formula & space group & system & method & remark & result \\
\hline
bixbyite indium sesquioxide & - & interstitial As atom, in the q = +3 charge state & HSE06 (partly with r²SCAN force constants) + T-matrix & not checked against measurements; the defect's scattering is probably a little low; a weak resonance can come from the cell's size; rough, as an atom is too loosely held to be harmonic & resonant frequency of phonon–defect scattering 0.43 THz \\
gas-phase electron-impact dissociative ionization e + Pd(CO)4 → Pd(CO)3⁺ + CO + 2e & - & - & PBE0-D3(BJ)//ωB97X-D3(BJ) & not checked against measurements & thermodynamic threshold energy at 0 K 8.80 eV \\
the product complex of the gas-phase silylation IrCl3 + Si2H6 → Ir(SiH3)Cl2 + SiH3Cl & - & triplet & ωB97X-D3(BJ) & - & distance between the Si and Cl atoms that become bonded in the reaction 2.06 angstrom; Mayer bond index of the Si-Cl bond that the reaction creates 1.11 \\
bare Ru(0001) & - & reaction SiH4 → SiH3* + H* (dissociative adsorption), 1.01 nm² cell & r²SCAN+rVV10 & not checked against measurements; other bonds change too & reaction energy from separated reactants to product -3.46 eV \\
PdSi & Pnma & 0.2 at.% excess Si & RPBE + transition-state theory with r²SCAN vibrations & the same calculation in r2SCAN missed its lab check on diffusion in compounds; a lower path may exist & activation energy for net-transport (non-tracer) diffusion of whole formula units along the b axis at 300 °C 1.49 eV; log10 of the mass-transport (not tracer) diffusion coefficient of whole formula units in cm²/s at 100 °C along the b axis -24.9; log10 of the mass-transport (not tracer) diffusion coefficient of whole formula units in cm²/s at 300 °C along the b axis -17.8; log10 of the mass-transport (not tracer) diffusion coefficient of whole formula units in cm²/s at 400 °C along the b axis -15.8 \\
hexagonal B2LuRh3 & P6/mmm & r2SCAN-relaxed structure & r²SCAN & - & Fermi velocity averaged over the Fermi surface 6.28 ×10⁵ m/s \\
4H-SiC & P63mc & Al on Si's site, 4H polytype, charge -1, on the Si site with 4 C at 1.89 to 1.90 Å & r²SCAN & such values missed their lab check; the frozen core may make Si's shifts 10 to 20% too large & initial-state contribution to the Si 2p XPS binding-energy shift from the pristine crystal, averaged over 11 atoms 3.1 Å from the defect centre -0.48 eV \\
F on N's site in a stack of monoclinic ZrO2(010) between TiN(001) electrodes with 5.5 more O per nm² & - & interface 1, electrode-side interfacial plane, coordination 5 Ti, 9.2×10^13 cm^-2 & LAK & one site in one model; not checked against measurements & defect formation energy for electrons exchanged with the electrode Fermi level, with respect to F2 and N2 molecules -2.36 eV \\
a single Au adatom on hydroxylated α-Al2O3(0001), with 15.3 bridging OH per nm² & - & unreacted with the surface & HSE06+D3(BJ)//r²SCAN+rVV10 & the same calculation in r2SCAN+rVV10 missed its lab check & adsorption energy relative to the isolated gas-phase atom (positive = exothermic) 0.78 eV \\
interface of fcc Rh and C11b MoSi2 with Rh(111) ∥ MoSi2(110) & - & bottom-to-top order, commensurate at 3:1 surface unit cells, ≤1.6% strain, close-packed directions aligned & GGA-PBEsol & the same calculation in r2SCAN missed its lab check; an idealized interface & Wad (MoSi2 on Rh) 4.94 J m⁻² \\
amorphous Si2N2O with surface concentrations [NH2] = 1.7 nm⁻², [OH] = 3.4 nm⁻² and [NH] = 3.4 nm⁻² & - & etch step (*N)(*O)2Si(NH2) + HF(g) + H2O(g) → (*N)(*O)2SiF + H2O(g) + NH3(g) (HF replacing NH2, with H2O as the proton's relay), cleavage of the 1.71 Å bond of the Si initially coordinated by O at 1.63 and 1.64 Å and N at 1.71 and 1.72 Å, cell area 1.18 nm² & RPBE//r²SCAN+rVV10 & not checked against measurements; its edge-sharing tetrahedra may be unusually reactive; one patch of a glass that a learned potential made; one site of one small amorphous model; the surface is metastable, as it has a lower form & energy of reaction for infinitely separated reactants and products -0.94 eV; energy of reaction from infinitely separated reactants to surface-bound products prior to desorption -1.41 eV; desorption energy E_des of both gas-phase products 0.47 eV \\
the reaction CHNH2* → CHNH* + H* on Si-terminated MnP-type RhSi(011) (axes b < a < c) & - & - & harmonic transition-state theory on RPBE//rev-vdW-DF2 & the barrier may be too low, as DFT didn't follow the whole path & log₁₀ of the forward rate constant kf (s⁻¹) at 200 °C 6.4; log₁₀ of the forward rate constant kf (s⁻¹) at 300 °C 7.4; log₁₀ of the forward rate constant kf (s⁻¹) at 400 °C 8.2; base-10 logarithm of the per-site reverse rate constant in s⁻¹ at 300 °C and unit coverages 7.2 \\